First-principles data

Task: estimate the r2SCAN+SOC result for Li at the Al position (Li_Al) in B2 RuAl (site fraction 1/16).
Answer: mean density of states in a window of roughly ±0.4 eV centred on EF 0.795 states/eV per atom

Task: estimate the SCAN+rVV10 result for an isolated sheet of Ni5AlSe2.
Answer: mean density of states in a window of roughly ±0.4 eV centred on EF 0.480 states/eV per atom

Task: estimate the BEEF-vdW result for the (11-20) surface plane of Ba2RhNi [R3m] (6.4 Å thick film) (remark: doubtful: it includes the strain energy of another functional's geometry).
Answer: γ_surf 0.6 J/m^2

Q: What does DFT-PBEsol give for the (11-20) surface plane of KCuSe [P63/mmc] (8.2 Å thick film)?
A: The E_vac − E_VBM is 3.9 eV.

Task: estimate the DFT (LDA) result for a neutral vacant Te site (Va_Te) (next to 2 Ga and 1 In) in InGaTe3 [P1] (30-atom cell, chemical potentials of the pure elements) (remark: doubtful: it includes the strain energy of another functional's geometry).
Answer: formation energy 2.2 eV

Q: What does PBEsol+DMFT give for Ti at the Al position (Ti_Al) in CuAlTe2 [I-42d] (site fraction 1/8)?
A: The largest local d moment surviving at long times in the paramagnet is 1.124 μ_B and the instantaneous d-shell moment (maximum over sites) is 1.695 μ_B.

Q: What does vdW-DF2 give for a neutral P-on-Pd antisite (P_Pd) in ZrPd2P2 [P-3m1] (30-atom supercell)?
A: The mean density of states in a window of roughly ±0.4 eV centred on EF is 0.490 states/eV per atom.

Task: estimate the HISS result for the (100) surface plane of LaPdSn2 [Cmcm] (9.0 Å thick film).
Answer: mean density of states in a window of roughly ±0.2 eV centred on EF 0.383 states/eV per atom

Task: estimate the PET-OMat-S (machine-learned potential) result for LiScPdGe [F-43m].
Answer: polycrystalline shear modulus in the Voigt-Reuss-Hill approximation 45.84 GPa, Young's modulus (Voigt–Reuss–Hill average) 119.2 GPa, elastic constant C11 127.5 GPa, elastic constant C12 85.65 GPa, elastic constant C44 76.93 GPa and ν_VRH 0.300

Task: estimate the r2SCAN+rVV10 result for the (110) surface plane of Fe3Co2 [P4/mmm] (7.9 Å thick film).
Answer: mean density of states in a window of roughly ±0.2 eV centred on EF 0.514 states/eV per atom, spin polarization near EF -50.92 % and largest single-site spin moment (m_max) 3.147 μ_B

Q: What does TASK give for the (10-10) surface plane of MgCd2Se3 [P-3m1] (6.8 Å thick film)?
A: The E_vac − E_CBM is 2.8 eV.

Q: What does HISS give for the (100) surface plane of Fe3Al [I4/mmm] (8.0 Å thick film) (remark: doubtful: the run may have ended in a false, metastable or unconverged electronic or spin state)?
A: The electron work function is 4.6 eV.